DFT results

Formula; Symmetry; Functional; Calculated band gap [eV]
chromium(II) sulfide (CrS); #14; DFT-HSE06; 2.03